Calculated properties

compound; symmetry; system; functional; remark; calculated bandgap narrowing [eV]; valence-band offset relative to the perfect crystal (positive when the edge is higher) [eV]; conduction band minimum relative to that of the pristine bulk [eV]
SiC; #186; (0001) 1SSF(4,2), 6H structure, Zhdanov numbers read going to the Si-terminated face, +3% strain perpendicular to the plane (tension positive), mechanical work at that constant stress taken into account, distance between periodic fault images 47 Å; TASK on r2SCAN geometries; "not checked against measurements; a shift away from the gap comes only from the repetition"; 0.174; -0.004; -0.178